Simulation summary

formula & case & functional & Si-H distance (bond to the leaving group) [Å] & magnitude of the imaginary frequency [cm-1] & Si-O distance (forming bond) [Å] & angle between the forming bond and the bond to the leaving group [degrees] \\
\hline
the first transition state in the aqueous oxidation of the Si-H bond of Si(OSiH3)3-H (a cluster model of silicon's native oxide) by H2O2 with HCl & 3 further explicit waters, etchant at 1 mol/L, its parts already together, multistep oxidation; at this point: Si-O forms and H transfer & B3LYP-D4/C-PCM & 1.474 & 537 & 2.015 & 77 \\